Calculated properties

## YMnIn (Imma), transition: Néel
PBE force theorem results
θ<sub>CW</sub> (magnetic force theorem): -292 K

## Cl<sub>3</sub>NiTl (Pm-3m, No. 221)
r2SCAN+U results
heat of formation: -1.06 eV/atom